First-principles data

| formula | system | method | remark | result |
|---|---|---|---|---|
| V_C near the nitrided SiO2/4H-SiC interface on the polar faces | 3.2 Å into the 4H-SiC from interface 2, the C face, (000-1), of 4H-SiC against nitrided SiO2, at a site bonded to 4 Si | HSE06 | one site in one model; includes a wider rearrangement of the stack; the carrier is trapped on other atoms nearby; involves a charge that breaks a bond of the interface's own; not converged with the cell's size; this method missed its lab check | +2/+1 CTL referenced to the 4H-SiC VBM 1.16 eV; (+2/+1) level below EC of 4H-SiC 1.97 eV; +2/+1 CTL referenced to the VBM of amorphous SiO2 3.47 eV; conduction band minimum of amorphous SiO2 minus the (+2/+1) charge transition level 4.00 eV |
| a Si vacancy near the interface of Al2O3 on 4H-SiC(0001) | 0.8 Å into the 4H-SiC from interface 1, the Si face, (0001), of 4H-SiC against Al2O3, at a site bonded to 3 C + 1 O | HISS | one site in one model; the defect moves or rebonds away from this site; not converged with the cell's size; the same calculation in HSE06 missed its lab check | +2/-4 CTL referenced to the 4H-SiC VBM 1.90 eV |